DFT results

We ran optB88-vdW//rev-vdW-DF2 on the reaction Al(C2H5)* → Al* + C2H5* on Al/Cu-terminated θ-CuAl2(101) (remark: the same calculation in rev-vdW-DF2 missed its lab check) and found that its activation barrier from the adsorbed reactant is 0.77 eV.
When interstitial palladium in cubic Al3 In1 P4 [P-43m, no. 215] (alloy with ordered site occupancies) is calculated with DD-RSH-CAM (remark: a lower state may be missing; this method missed its lab check on levels), the emission width at 300 K (electron capture at charge +1) is 0.29 eV.
We ran PBEsol ΔSCF on r²SCAN+rVV10 geometries on a C atom (bonded to 3 H and Al; one of 3 alike) of intact adsorbed AlMe3 on (0001) face of beta-Si3N4 bearing 6.0 OH and 6.0 NH species per square nanometre (coverage = 0.67/nm2) (remark: its lab check passed, but had no case like this; the surface is metastable, as it has a lower form) and found that its core-level C 1s binding energy (from the vacuum level of the adsorbate-free surface, calibrated to one measured line) is 288.55 eV.
When aluminum at the silicon position paired with hafnium at the silicon position in α-quartz SiO2 (charge 0, C1 symmetry, local vibrational mode: the only one, mostly of atoms other than the defect's Al, in a phonon gap) is calculated with r²SCAN (remark: its lab check passed, but had no case like this), the harmonic wavenumber is 1001 cm-1 and the harmonic wavenumber (¹⁸O in place of ¹⁶O at an O 1.75 Å from the defect's Al) is 964 cm-1.